Calculated properties

crystal & space group & measured & functional & remark & result \\
\hline
AgTeCl₂F₄ & I4/mmm & - & r2SCAN & - & density 3.433 g/cm3; avg. NN distance rNN 2.147 Å; unit-cell parameter a 6.078 Å; lattice parameter c 10.01 Å; mean nearest-neighbour (NN) separation for chlorine 2.459 Å \\
barium strontium calcium sulfide (Ba₂SrCaS₄) & Cmmm & - & HSE06 & - & density 3.745 g/cm3; avg. NN distance rNN 3.058 Å; unit-cell parameter a 8.733 Å; b lattice parameter 12.34 Å; lattice parameter c 4.368 Å; average distance d_avg from Sr to the 6 nearest atoms 3.137 Å \\
Ti2NiPd5 & I4/mmm & - & r2SCAN & - & density 9.965 g/cm3; avg. NN distance rNN 2.720 Å; unit-cell parameter a 5.466 Å; lattice parameter c 7.659 Å; average distance d_avg from Pd to the 12 nearest atoms 2.725 Å; average distance d_avg from Ni to the 12 nearest atoms 2.725 Å \\
TiTaSe4 & C2/m & - & PBEsol & - & density 6.355 g/cm3; avg. NN distance rNN 2.483 Å; unit-cell parameter a 15.14 Å; b lattice parameter 5.075 Å; lattice parameter c 7.837 Å; cell angle beta (conventional cell) 109.0 deg \\
titanium vanadium oxide (TiV₇O₁₆) & P1 & - & r2SCAN & - & density 4.455 g/cm3; avg. NN distance rNN 1.797 Å; unit-cell parameter a 5.098 Å; b lattice parameter 5.328 Å; lattice parameter c 9.064 Å; average distance d_avg from Ti to the 6 nearest atoms 1.964 Å \\
Sc3RuCoAl3Ga & P-6 & - & r2SCAN & - & density 4.942 g/cm3; avg. NN distance rNN 2.597 Å; unit-cell parameter a 7.320 Å; lattice parameter c 3.226 Å; average distance d_avg from Ga to the 4 nearest atoms 2.747 Å; average distance d_avg from Al to the 4 nearest atoms 2.626 Å \\
Fr2Na3LiP2 & Pm & - & PBEsol & - & density 4.029 g/cm3; avg. NN distance rNN 2.999 Å; unit-cell parameter a 6.863 Å; b lattice parameter 4.843 Å; lattice parameter c 7.241 Å; cell angle beta (conventional cell) 90.57 deg \\
In₅P₃S₃ & Pmm2 & - & HSE06 & - & density 4.298 g/cm3; avg. NN distance rNN 2.483 Å; unit-cell parameter a 4.101 Å; b lattice parameter 12.28 Å; lattice parameter c 5.855 Å; average distance d_avg from P to the 4 nearest atoms 2.543 Å \\
intermetallic La₂CoRh₃Pt₆ & C2/m & - & r2SCAN & not the ground state & density 13.98 g/cm3; avg. NN distance rNN 2.703 Å; unit-cell parameter a 10.73 Å; b lattice parameter 8.694 Å; lattice parameter c 5.250 Å; cell angle beta (conventional cell) 118.3 deg \\
Si₃Ge₅ & Cm & - & r2SCAN & - & density 4.291 g/cm3; avg. NN distance rNN 2.402 Å; unit-cell parameter a 14.65 Å; b lattice parameter 3.925 Å; lattice parameter c 6.798 Å; cell angle beta (conventional cell) 117.6 deg \\
niobium oxide (NbO₂) & Cmcm & NbO2 (I41/a): density 5.9 g/cm³ (single crystal, 293 K) & r2SCAN & - & density 5.099 g/cm3; avg. NN distance rNN 1.894 Å; unit-cell parameter a 6.141 Å; b lattice parameter 9.187 Å; average distance d_avg from Nb to the 4 nearest atoms 1.979 Å \\
BaPbHfNbO₆ & F4̄3m & - & PBEsol & - & density 8.636 g/cm3; avg. NN distance rNN 2.198 Å; unit-cell parameter a 8.181 Å; average distance d_avg from Ba to the 12 nearest atoms 2.893 Å; average distance d_avg from Pb to the 12 nearest atoms 2.893 Å \\